crystal & case & functional & remark & result \\
\hline
atomic phosphorus incorporated interstitially just below the (110)-oriented Mo surface & 1.8 P atoms/nm², most stable site up to 2.15 Å deep & rev-vdW-DF2 & metastable, as a structure with a displaced host atom lies over 1 eV lower & maximum host-atom displacement 0.60 Å; host-lattice strain energy 4.10 eV \\
transition-state structure for P diffusing into Mo$_{3}$Si(110) (Si termination) & 1.5 P atoms/nm², between its most stable site on the surface and that up to 2.15 Å deep & rev-vdW-DF2 & the saddle leads to a state with a displaced host atom & maximum host-atom displacement 1.28 Å; host-lattice strain energy 4.34 eV \\
atomic F on the Si-terminated (112) surface of tetragonal MoSi$_{2}$ & the most weakly bound atom of an adsorbed layer of 9.7 F atoms/nm² (8 per cell), with the others left on the surface, most stable site & rev-vdW-DF2 & - & Δr$_{max}$ of the host atoms (due to all F in the cell) 1.05 Å; host-lattice strain energy per cell due to all F atoms 3.91 eV \\
saddle point for H migration into the W(100) surface & 1.2 H atoms/nm², between its most stable site on the surface and that up to 2.15 Å deep & rev-vdW-DF2 & - & maximum host-atom displacement 0.60 Å; host-lattice strain energy 0.32 eV \\
saddle point for P migration into the Pd(111) surface & 1.7 P atoms/nm², between its most stable site on the surface and that up to 2.15 Å deep & rev-vdW-DF2 & - & maximum host-atom displacement 1.69 Å; host-lattice strain energy 1.98 eV \\
F incorporated interstitially just under the mixed Si–Ti termination of Ti$_{5}$Si$_{3}$(0001) & the most weakly bound atom of an adsorbed layer of 10.4 F atoms/nm² (5 per cell), with the others left on the surface, most stable site up to 2.15 Å deep & rev-vdW-DF2 & - & Δr$_{max}$ of the host atoms (due to all F in the cell) 0.61 Å; host-lattice strain energy per cell due to all F atoms 2.42 eV \\
N incorporated interstitially just under the mixed Al–Ru termination of RuAl(110) & 1.3 N atoms/nm², most stable site up to 2.15 Å deep & rev-vdW-DF2 & - & maximum host-atom displacement 0.60 Å; host-lattice strain energy 0.84 eV \\
barrier-top configuration for B diffusion into stepped Ir(211) & 1.4 B atoms/nm², between its most stable site up to 2.15 Å deep and that 2.15 to 4.3 Å deep & rev-vdW-DF2 & - & maximum host-atom displacement 1.05 Å; host-lattice strain energy 3.12 eV \\